First-principles data

* (0001)-oriented rhombohedral SnCa2C6O6N6 surface (space group R-3): r²SCAN surface energy γ 0.03 J/m2
* Li2AuAlAs2 (space group Pna21), (011) surface: r²SCAN surface energy γ 0.49 J/m2
* (120)-oriented tetragonal tantalum arsenide Ta5As4 surface (space group I4/m): r²SCAN surface energy γ 1.36 J/m2
* (110)-oriented tetragonal tantalum antimonide Ta5Sb4 surface (space group I4/m): r²SCAN surface energy γ 0.77 J/m2
* (100)-oriented orthorhombic rubidium praseodymium zinc sulfide RbPrZnS3 surface (space group Pnma): r2SCAN+rVV10 surface energy γ 0.58 J/m2
* (10-10)-oriented hexagonal intermetallic OsBe surface (space group P-6m2): r²SCAN surface energy γ 2.48 J/m2
* ScV2MoC3H (space group R3m), (10-17) surface: r²SCAN surface energy γ 1.37 J/m2
* Ba2NiTeO6 (space group C2/m), (11-1) surface: r2SCAN+U surface energy γ 0.82 J/m2
* (110)-oriented cuprite Cu2O surface: r2SCAN+rVV10 surface energy γ 1.17 J/m2
* Ti3Sb (space group Pm-3n), (221) surface: r²SCAN surface energy γ 1.64 J/m2
* (0001)-oriented trigonal magnesium gallium silicide Mg6GaSi2 surface (space group P-3m1): r²SCAN surface energy γ 0.70 J/m2
* hexagonal Sb2Te (space group P-3m1), (01-13) surface: r2SCAN+D4 surface energy γ 0.43 J/m2
* Ge3Te2Se (space group Pnma), (301) surface: r2SCAN+rVV10 (remark: perhaps lowered by a distortion) surface energy γ 0.30 J/m2
* (331)-oriented cubic intermetallic TaPtGa surface (space group F-43m): r²SCAN (remark: may be polar) surface energy γ 2.31 J/m2
* (411)-oriented tetragonal intermetallic LiMg4Cd2Ga surface (space group I4/mcm): r²SCAN surface energy γ 0.69 J/m2
* (11-20)-oriented rhombohedral calcium gallium nitride CaGa3N3 surface (space group R3m): r²SCAN surface energy γ 1.49 J/m2
* (22-1)-oriented monoclinic K5ReC6N6 surface (space group C2/m): r2SCAN+rVV10 (remark: may be polar) surface energy γ 0.54 J/m2
* (212)-oriented tetragonal intermetallic ScTiRu2 surface (space group P4/mmm): PBEsol surface energy γ 2.59 J/m2
* (118)-oriented tetragonal Fe2Pr2O3Te2 surface (space group I4/mmm): r²SCAN (remark: perhaps lowered by a distortion) surface energy γ 0.74 J/m2
* (100)-oriented orthorhombic sodium iron sulfide NaFeS2 surface (space group Pna21): r²SCAN surface energy γ 0.54 J/m2
* HgCd3 (space group Pm-3m), (111) surface: r²SCAN surface energy γ 0.36 J/m2
* (10-13)-oriented hexagonal ordered Ta0.5Nb0.5N surface (space group P63/mmc): r²SCAN surface energy γ 2.93 J/m2
* (113)-oriented tetragonal intermetallic TiNbRu4Ga2 surface (space group P4/mmm): PBEsol surface energy γ 2.69 J/m2
* (11-22)-oriented trigonal iron cobalt silicide Fe10Co3Si11 surface (space group P3): r²SCAN surface energy γ 2.18 J/m2
* DyNi4B (space group P6/mmm), (11-22) surface, no spin: r²SCAN surface energy γ 2.14 J/m2
* (11-20)-oriented rhombohedral cobalt aluminum oxide CoAlO3 surface (space group R-3), nonmagnetic calculation: r²SCAN surface energy γ 2.39 J/m2
* (10-11)-oriented trigonal In2Ti4CN surface (space group P-3m1): PBEsol surface energy γ 2.01 J/m2
* (10-14)-oriented rhombohedral cadmium hafnium nitride CdHfN2 surface (space group R-3m): r²SCAN surface energy γ 1.09 J/m2
* ZrW2O8 (space group P213), (111) surface: r²SCAN surface energy γ 0.61 J/m2
* AgCuSiTe3 (space group Cc), (110) surface: r²SCAN surface energy γ 0.30 J/m2
* (101)-oriented tetragonal intermetallic CaTiAu2Sn2 surface (space group I-42d): r²SCAN (remark: may be polar) surface energy γ 1.19 J/m2
* (01-11)-oriented trigonal Ga2LiCsS2Cl4 surface (space group P31): r²SCAN surface energy γ 0.28 J/m2